Calculated properties

interstitial P atom just below the stepped (10-15) surface of ruthenium, P coverage of 1.0 atoms/nm², most favorable site 2.15 to 4.3 Å beneath the surface; rev-vdW-DF2 (remark: metastable, as a structure with a displaced host atom lies over 1 eV lower); height of P above the clean surface's top atoms: -4.18 Å; distance from P to the nearest Ru: 2.12 Å; Bader charge of P: 0.20 e
atomic phosphorus occupying a subsurface interstice of aluminum/nickel-terminated NiAl(110), P coverage of 1.4 atoms/nm², most favorable site 2.15 to 4.3 Å beneath the surface; rev-vdW-DF2 (remark: a host atom moved far off its site; metastable, as a structure with a displaced host atom lies lower); height of P above the clean surface's top atoms: -2.86 Å; distance from P to the nearest Ni: 2.14 Å; distance from P to the nearest Al: 2.22 Å; Bader charge of P: -1.25 e